With r2SCAN+U, we obtain for RbPb2PuO6 (R3) a 6d-projected electron count per Pu site in the occupied bands of 1.7, an occupied Pu 6d band center relative to the valence band maximum of -3.76 eV, a 5f-projected electron count per Pu site in the occupied bands of 4.7, an occupied Pu 5f band center relative to the valence band maximum of -2.10 eV, a 2p-projected electron count per O site in the occupied bands of 4.7 and an occupied O 2p band center relative to the valence band maximum of -2.32 eV.
Calculations on CuAuZn6 (P-1) with r²SCAN yield a 3d-projected electron count per Cu site in the occupied bands of 9.8, a centre of gravity of the occupied Cu 3d states with respect to the Fermi energy of -3.12 eV, a 5d-projected electron count per Au site in the occupied bands of 9.8, a centre of gravity of the occupied Au 5d states with respect to the Fermi energy of -5.30 eV, a 3d-projected electron count per Zn site in the occupied bands of 10 and a centre of gravity of the occupied Zn 3d states with respect to the Fermi energy of -7.83 eV.
With r2SCAN+U, we obtain for FeTi(PO4)2 (P21/m) a 2p-projected electron count per O site in the occupied bands of 5.0 and an occupied O 2p band center relative to the valence band maximum of -4.77 eV.
Calculations on La4IrAsS2 (P2/m) with r2SCAN+rVV10 yield a 5d-projected electron count per La site in the occupied bands of 2.0, a centre of gravity of the occupied La 5d states with respect to the Fermi energy of -3.04 eV, a 4f-projected electron count per La site in the occupied bands of 0.2, a centre of gravity of the occupied La 4f states with respect to the Fermi energy of -2.46 eV, a 5d-projected electron count per Ir site in the occupied bands of 8.0 and a centre of gravity of the occupied Ir 5d states with respect to the Fermi energy of -2.67 eV.